Computed values

At the PBE+D3(BJ) level, Pt3S2Se4 in C2/m (-1.6% biaxial strain in the (001) plane) shows a strain-induced change in total energy of 5.987 meV per atom and an average in-plane stress (σxx + σyy)/2 (tensile > 0) of -3.143 GPa.

At the DFT (PBE) level, lithium hafnium oxide (Li6Hf2O7) in C2/c, No. 15 (+1.5% biaxial strain in the (001) plane) shows a strain-induced change in total energy of 3.400 meV per atom and an average in-plane stress (σxx + σyy)/2 (tensile > 0) of 3.762 GPa.

At the DFT (r2SCAN) level, LiH2OCl in Cmcm (+1.5% biaxial strain in the (100) plane, other dimensions held) shows a strain-induced change in total energy of 1.070 meV per atom and an average in-plane stress (σxx + σyy)/2 (tensile > 0) of 0.997 GPa.

According to PET-MAD-S 1.6 (machine-learned potential), In2Ga2AlAs5 in R3m (+2% uniaxial strain along [1-100], other dimensions held) has a strain-induced change in total energy of 3.289 meV per atom and a uniaxial stress σ (positive in tension) of 2.092 GPa.

At the DFT (PBEsol) level, ordered Sn0.5Ge0.25Si0.25O2 in Cmmm, No. 65 (+1.2% uniaxial strain along [001]) shows a strain-induced change in total energy of 1.580 meV per atom and a uniaxial stress σ (positive in tension) of 4.100 GPa.

At the PET-OMat-S (machine-learned potential) level, ruthenium vanadium oxide (RuV3O8) in Cmmm, No. 65 (-1.5% uniaxial strain along [001]) (remark: doubtful: it relaxed to a cell whose proportions differ from the given one's by over 8%) shows a strain-induced change in total energy of 1.579 meV per atom and a uniaxial stress σ (positive in tension) of -3.217 GPa.

According to DFT-LDA, Ge3Si in Pmn21 (+1.5% uniaxial strain along [001]) has a strain-induced change in total energy of 2.277 meV per atom and a uniaxial stress σ (positive in tension) of 2.241 GPa.

At the MACE-MPA-0 (machine-learned potential) level, indium gallium aluminum nitride (In2GaAl3N6) in Cm, No. 8 (-2.4% biaxial strain in the (001) plane) shows a strain-induced change in total energy of 13.50 meV per atom and an average in-plane stress (σxx + σyy)/2 (tensile > 0) of -7.508 GPa.

According to DFT (r2SCAN), tetragonal BaTiO3 in P4mm (-1.2% biaxial strain in the (110) plane) has a strain-induced change in total energy of 3.354 meV per atom and an average in-plane stress (σxx + σyy)/2 (tensile > 0) of -3.493 GPa.

At the GFN1-xTB (tight binding) level, ordered Al0.5Ga0.5As in P-4m2, No. 115 (-1.6% biaxial strain in the (001) plane) shows a strain-induced change in total energy of 3.034 meV per atom and an average in-plane stress (σxx + σyy)/2 (tensile > 0) of -1.361 GPa.

According to PET-OMat-S (machine-learned potential), ordered Sr0.5Ca0.5RuO3 in I-42m, No. 121 (-3% uniaxial strain along [110]) has a strain-induced change in total energy of 8.733 meV per atom and a uniaxial stress σ (positive in tension) of -7.676 GPa.

According to BLYP+D3(BJ), copper silver oxide (CuAg7O4) in R-3m, No. 166 (+2% biaxial strain in the (10-10) plane, other dimensions held) has a strain-induced change in total energy of 6.160 meV per atom and an average in-plane stress (σxx + σyy)/2 (tensile > 0) of 2.729 GPa.